| Formula | Space group | System | Method | Remark | Result |
|---|---|---|---|---|---|
| Tl2ZnF4(001) surface | I4/mmm, no. 139 | d_slab = 13.8 Å | DFT-r2SCAN | - | ionization energy 6.2 eV |
| Fr2MoOCl5(100) surface | I4mm, no. 107 | d_slab = 10.9 Å | BEEF-vdW | doubtful: it includes the strain energy of another functional's geometry | surface energy per unit area 0.2 J m⁻² |
| ScIn4N5 | Cm | - | DFT-HSE06 | - | calculated max. energy gap near E_F 1.447 eV; calculated occupied-unoccupied gap 1.447 eV |
| MgB4 | Pnma, no. 62 | - | DFT (LDA) | - | calculated smallest direct gap 0.692 eV |
| Ba2WO3F4 | Cc, no. 9 | hydrogen on the oxygen site (site 2 of 3), substituted fraction x = 1/12 | r²SCAN+D3(BJ)-ATM | - | total spin magnetic moment of the cell 1 Bohr magnetons; maximum atom-resolved spin moment 0.372 Bohr magnetons |
| Al2Cu(010) surface | P21/m, no. 11 | d_slab = 5.6 Å | DFT-PBEsol | - | vacuum work function 4.3 eV |
| NbSe3 | P21/m, no. 11 | - | SevenNet-0 (machine-learned potential) | doubtful: it includes the strain energy of another functional's geometry | enthalpy of formation -0.6 eV/atom |
| K2NaNbSe4(100) surface | I-42m, no. 121 | d_slab = 12.0 Å | MS2 | doubtful: it includes the strain energy of another functional's geometry | surface energy per unit area 0.2 J m⁻² |
| ordered In0.5Al0.5N | Pmn21, no. 31 | neutral vacancy on the indium sublattice (site 1 of 2), supercell size: 32 atoms, reference: pure elements | DFT-r2SCAN | - | formation energy 5.9 eV |
| Sc4C3 | I-43d, no. 220 | bismuth on the scandium site, substituted fraction x = 1/16 | DFT-HSE06 | - | calculated max. energy gap near E_F 1.245 eV; calculated occupied-unoccupied gap 1.245 eV |
| CaAs2 | P21/m | (010) surface, 3.8 Å film | DFT-PBEsol | - | surface energy per unit area 0.7 J m⁻² |
| Ir8Co | I4/mmm, no. 139 | - | DFT-PBEsol | - | bulk modulus 375 GPa |
| SrH2O2 | Pnma | Pb substituting for Sr, 1 in 8 | PET-OMat-S+D3(BJ) (machine-learned potential) | - | energy of substitution 4.3 eV |
| Ca2Ti2SnO8(110) surface | C2/m, no. 12 | d_slab = 5.3 Å | DFT-HSE06 | doubtful: it includes the strain energy of another functional's geometry | surface energy per unit area 0.8 J m⁻² |
| thortveitite-type In2Ge2O7 | C2/m | Cr substituting for In, 1 in 6 | DFT-r2SCAN | - | total spin magnetic moment of the cell 3 Bohr magnetons; maximum atom-resolved spin moment 2.580 Bohr magnetons |
| KHfO3 | C2/m, no. 12 | - | MACE-MPA-0+D3(BJ) (machine-learned potential) | - | cell volume per atom 14 Å3/atom |